{"formula": "LiTl₂GaF₆", "sg": "Fm3̄m", "xc": "r²SCAN", "static k value": 23.2}
{"formula": "MgGaF₃", "sg": "R3m", "xc": "r²SCAN, with polar phonons by Feynman's polaron", "Fröhlich polaron mass for electrons [mₑ]": 1.305}